Al_Zr–V_O pair at the 180° (010) DW in polar o-phase ZrO₂ (Pca2_1), same tetragonal distortion in both domains, no polar-layer offset, q = +1, complex at nonpolar parent coordinates (0, 0, 0) and (-0.25, -0.25, 0.25), 3-coordinate O site, 54 Å² of DW per complex, DW motion without O leaving its cation tetrahedron by PBEsol on r2SCAN+rVV10 geometries (remark: not checked against measurements) -> activation energy for motion of an equal area of pristine domain wall 0.098 eV
amorphous In-Ga-Zn oxide (In:Ga:Zn = 2:1:1), O atom (bonded to 2 In and 1 Ga; 3.13 Å from the defect) at an O vacancy (charge 0; the missing O was bonded to 1 In and 2 Ga; nearest metals In at 1.5 Å, Ga at 1.7 Å, Ga at 2.8 Å, Zn at 3.2 Å and Zn at 3.3 Å) by r2SCAN (remark: such values missed their lab check; a learned potential made the glass) -> ¹⁷O NMR quadrupolar coupling parameter C_Q 5.86 MHz, asymmetry parameter of the nuclear quadrupole interaction 0.43
the gas-phase reaction IrCp(CO)(CNMe) → IrCp(CO) + CNMe, CNMe: methyl isocyanide by ωB97M(2)//PBE0-D3(BJ) (remark: not checked against measurements; a ground state's spin is unsure) -> bond dissociation enthalpy, ΔH_298 300.9 kJ mol⁻¹
m-HfO₂(1̄11) surface with mixed hydroxylation, 2.3 bridging and 2.3 terminal OH per nm², reaction O-HfBr3* + H2O → O-HfBr2(OH)* + HBr (co-reactant's ligand exchange; following O-H* + HfBr4 → O-HfBr3* + HBr; the grafted Hf is bonded to two O and one OH of the surface), 1.31 nm² supercell by transition-state theory on RPBE//r2SCAN+rVV10 (remark: r2SCAN+rVV10 missed its lab check on barriers; a higher saddle may lie on the way; a lower path may exist; other bonds change too; the barrier may be largely the molecule's release from another site; the products lie above the transition state) -> lg(r/s⁻¹) per free surface site, gas → TS, 1 Torr, 400 °C -2.6, log10 of the rate constant in s⁻¹ from the adsorbed state at 100 °C -7.7, log10 of the rate constant in s⁻¹ from the adsorbed state at 200 °C -3.2, log10 of the rate constant in s⁻¹ from the adsorbed state at 300 °C -0.3, log10 of the rate constant in s⁻¹ from the adsorbed state at 400 °C 1.7
reaction Sn(OH)₃-OSn(OH)₃ + CH3COOH (aq, Sn-O cleavage, SnO₂ cluster model), 3 additional explicit water molecules, 1 M etchant, pathway in which the metal first binds the incoming group by ωB97M-V/C-PCM//B3LYP-D4 (remark: this method missed its lab check; the change with temperature is unreliable; the metal has fewer neighbors than in many solids, so may react far more easily than its film; the metal may hold too few waters; ωB97M-V's barriers on metals are below measured ones; forms with a further bridge, which can be much lower, were left out) -> common logarithm of the transition-state theory (TST) rate per bond per second in 1 molar etchant at 80 °C 5.1
amorphous Si₃N₄ film surface with NH₂ and NH site densities of 4.3 and 4.3 nm⁻², respectively, reaction [C2H3O2]* + MoF6 → F* + [C2H3O2]MoF5 at a full inhibitor layer of acetic acid (bound by AcOH + NH2* → C2H3O2* + NH3; 4.3 per nm²), surface cell area 1.16 nm² by HSE06-D3(BJ)//r2SCAN+rVV10 (remark: not checked against measurements; from a constrained structure, not a true saddle; its edge-sharing tetrahedra may be unusually reactive; its electronic state is in doubt; one patch of a glass that a learned potential made; the slab has a lower form) -> ΔE‡ (from the adsorbed state) 1.15 eV
interstitial O in amorphous InGaZnO4 (cooled at 270 K/ps), at a site where it rests at charge 0 as a peroxide ion, with O bonded to In at 2.18 Å, In at 2.21 Å, and O bonded to In at 2.11 Å by HSE06 (relaxed in HSE06) (remark: a learned potential made the glass; not checked against measurements, and a related check on crystals missed; one site in one model) -> (0/−) acceptor level below the conduction band 0.33 eV, (−/2−) double acceptor level below the conduction band 1.49 eV, (0/2−) transition level above the valence band 1.76 eV, (0/−) acceptor level above the valence band 2.35 eV, (−/2−) double acceptor level above the valence band 1.18 eV
an isolated pair of neutral Ni and Xe atoms, lowest electronic state found, head-on collision, by centre-of-mass energy by scalar-relativistic PBE0 (remark: not checked against measurements) -> apsis of the collision at 1 eV 2.125 Å, apsis of the collision at 3 eV 1.861 Å, apsis of the collision at 10 eV 1.603 Å, apsis of the collision at 30 eV 1.361 Å, apsis of the collision at 100 eV 1.095 Å, apsis of the collision at 300 eV 0.870 Å
gaseous Nb(iBu)Cl4 by PBE0-D3(BJ) -> Nb-L bond length (L bound through C) 2.146 Å, shortest Nb-Cl bond in the coordination sphere of the central atom 2.260 Å, d_max(Nb-Cl), center to ligand 2.306 Å, intrinsic atomic orbital charge on the central Nb 1.30 e, net atomic charge of the central niobium atom by Bader partitioning 2.32 e
gaseous ZrF4, name: zirconium tetrafluoride by r2SCAN-D4//ωB97X-D3(BJ) (remark: not checked against measurements) -> adiabatic ionization energy 13.46 eV, AEA 0.57 eV, vertical electron detachment energy of the anion 1.83 eV
a free-standing (100) film of 6 cation layers cut from antipolar orthorhombic (Pbca) ZrO2, indexed on a 10.1 × 5.3 × 5.1 Å cell, with 2 NH3 taken up on each face per 27 Å² cell by PBEsol on r2SCAN+rVV10 geometries (remark: not checked against measurements) -> surface formation energy (mean of both faces, relative to the crystal and free NH3 at 0 K) 0.33 J m⁻², energy with respect to the bulk monoclinic (P21/c) phase and isolated NH₃ at 0 K 132.2 meV per cation, relative energy of the parent bulk polymorph, referenced to bulk monoclinic P21/c 41.0 meV per cation, E_ads per NH₃ on the clean slab (negative if exothermic) -1.168 eV
Si_2O≡Si• center near the interface in model 2 of HfO₂/SiO₂ on Si(001), 0.6 Å into the Si from interface 4, the lower (001) face of Si against SiO2, Fermi level at the VBM of Si, against H2 molecules by HISS (remark: one site in one model; not checked against measurements) -> defect formation energy from the H-passivated site, charge state +1 1.14 eV, defect formation energy from the H-passivated site, charge state 0 1.45 eV, defect formation energy from the H-passivated site, charge state -1 2.94 eV